TiIrO4 in Cmmm, (010) surface, 12.9 Å film | PBE | D(E) averaged from about 0.2 eV below to about 0.2 eV above EF: 0.472 states/eV per atom
Sn2TeS2Se in Cm, sheet, 2 layers | vdW-DF-cx | D(E) averaged from about 0.2 eV below to about 0.2 eV above EF: 0.143 states/eV per atom
Si3CGe2 in I-4m2 | PBEsol (remark: doubtful) | D(E) averaged from about 0.2 eV below to about 0.2 eV above EF: 0.090 states/eV per atom
alpha-hafnium metal | PW91 | D(E) averaged from about 0.2 eV below to about 0.2 eV above EF: 0.801 states/eV per atom | average vF: 3.956 10⁵ m/s
RhSi (rhodium monosilicide) in P21/c, (001)-oriented surface, 10.2 Å thick layer | RPBE | D(E) averaged from about 0.2 eV below to about 0.2 eV above EF: 0.327 states/eV per atom
Ag2PdSn in Pmmn, (001)-oriented surface, 10.3 Å thick layer | PBE | D(E) averaged from about 0.2 eV below to about 0.2 eV above EF: 0.334 states/eV per atom
BaNi2PAs in I4mm, (100)-oriented surface, 4.0 Å thick layer | LDA | D(E) averaged from about 0.2 eV below to about 0.2 eV above EF: 0.492 states/eV per atom
NaFeAs (sodium iron arsenide) in P4/nmm | PBE | D(E) averaged from about 0.2 eV below to about 0.2 eV above EF: 0.506 states/eV per atom
ScAg2Al in Fm-3m, (110) surface, 4.6 Å film | PBE | D(E) averaged from about 0.2 eV below to about 0.2 eV above EF: 0.666 states/eV per atom
Co2C (dicobalt carbide) in Pnnm, (001)-oriented surface, 5.7 Å thick layer | LDA | D(E) averaged from about 0.2 eV below to about 0.2 eV above EF: 1.538 states/eV per atom
Hg2In in I4/mmm | LDA (VWN) | D(E) averaged from about 0.2 eV below to about 0.2 eV above EF: 0.346 states/eV per atom | average vF: 12.89 10⁵ m/s
Ni (nickel) in Fm-3m, (001)-oriented surface, 15.6 Å thick layer | PBE | D(E) averaged from about 0.2 eV below to about 0.2 eV above EF: 1.615 states/eV per atom | spin polarisation in the vicinity of the Fermi level: -79.44 % | maximum site-projected spin moment: 0.731 Bohr magnetons